DFT results

Within PBE, Sn3GeO8 (space group Cmmm) is found to have a bulk modulus of 177 GPa.
Within PBEsol, ScAlN2 (space group C2/m) is found to have a volume of 10 Å³/atom.
Within r2SCAN, Cd2Zn3S4Se (space group R3m) (under 1.5 GPa) is found to have a change in volume of -2.107 %.
YPt4B (space group P6/mmm) was studied in PBEsol, where its computed band gap equals 0.0 eV.
Within PBE, Pb2Al (space group I4/mmm) is found to have a volume of 28 Å³/atom.
Within LDA, Ag2In2GeS6 (space group Cc) ([010], [001] shear strain component = +3.38%) is found to have a hole mass (harmonic mean over directions) of 0.889 m_e.
Pt4GeSi3 (space group Pm) was studied in PET-OMat-S (machine-learned potential), where its volume equals 16 Å³/atom.
Within MACE-MPA-0 (machine-learned potential), Ga4AsSb3 (space group Cm) (at 1.5 GPa) is found to have a volume of 27 Å³/atom.
IrCoAl2 (space group Fm-3m) was studied in PET-OMat-S (machine-learned potential), where its volume equals 13 Å³/atom.
In3GaP4 (space group Cm) was studied in MACE-MPA-0 (machine-learned potential), where its volume equals 25 Å³/atom.
Within GW (G₀W₀@PBE), SiGe (space group P3m1) (+0.8% (0001) biaxial strain) (remark: doubtful: the step to a band edge, which was taken from another method's bands, may not hold here) is found to have a computed band gap of 0.8 eV. Experimentally, Si0.5Ge0.5 (alloy, amorphous) has an optical gap of 1.45 eV (film, hydrogenated a-Si,Ge:H, about 50 at.% Ge, glow discharge, Tauc plot).
Within LDA (VWN), TaMo2W4Al (space group P4/mmm) is found to have a density of states within about 0.2 eV of the Fermi level of 0.768 states/eV per atom.